DFT results

Ba1 Mn3 O4 (#65) by OFR2 → total magnetic moment per atom 1.38 μB/atom
ordered LiSn₀.₅Ge₀.₅O₂ (#8) by SevenNet-0 (machine-learned potential) → B0 49 GPa